Task: estimate the r2SCAN with HSE06 band edges result for boron arsenide (001) contacted by platinum monogermanide (remark: this method failed a lab check: a barrier's change between two contacts on one III–V crystal; this method failed a lab check: a barrier's change between two nitrides or other such compounds on Si or Ge).
Answer: n-type Schottky barrier 1.25 eV and p-type Schottky barrier 0.511 eV

Task: estimate the r2SCAN+rVV10 with HSE06 band edges result for a RbTmS$_2$(0001) (R-3m)/barium titanate (100) (P4mm) junction, lattice match 3 (remark: 4f levels left out).
Answer: VBO (RbTmS$_2$ − BaTiO$_3$) 3.00 eV and CBO (RbTmS$_2$ − BaTiO$_3$) 2.89 eV

Task: estimate the DFT-r2SCAN result for a stack with a mixed oxide of magnesium (75%) and gallium (25%) between amorphous SiO$_2$ and amorphous HfO$_2$ (remark: a learned potential made the glass).
Answer: threshold voltage shift -0.257 V, added thickness 1.63 angstrom and energy per cation relative to the crystalline oxide 0.085 eV

Task: estimate the DFT-r2SCAN result for Ca$_2$SF$_2$ (P-3m1) (partner: Ag(111)).
Answer: adhesion work on the Ag(111) surface (r2SCAN meta-GGA) 0.18 J/m2, ratio of work of adhesion to work of cohesion for the interface with Ag(111) (DFT-r2SCAN) 0.10 and interfacial energy with Ag(111) (r2SCAN) 1.25 J/m2

In experiments on BaGe2 (Pnma), the density is 5.14 g/cm³ (orthorhombic BaSi2 type).
Q: What does r2SCAN+rVV10 give for barium digermanide (Pnma)?
A: The theoretical density is 5.22 g/cc, the E$_{compound}$ − E$_{competing}$ phases is -48 meV per atom and the cohesive energy E$_c$ is 4.09 eV per atom.

Task: estimate the r2SCAN+rVV10 with HSE06 band edges result for a bismuth oxytelluride (103) (I4/mmm)/VFeSb(110) (F-43m) junction.
Answer: VBO (Bi$_2$O$_2$Te − VFeSb) 0.509 eV and CBO (Bi$_2$O$_2$Te − VFeSb) -0.735 eV

Q: What does r2SCAN+rVV10 give for phosphorene/Mo$_{0.5}$W$_{0.5}$S$_2$ bilayer?
A: The areal binding energy is 18.9 meV Å⁻², the interlayer distance is 3.43 angstrom and the interface dipole barrier is -0.00507 eV.

Task: estimate the r2SCAN+rVV10 result for zirconium(0001) (P6$_3$/mmc) grown on indium antimonide (111)A (F-43m).
Answer: shortest interatomic distance across the interface 2.94 angstrom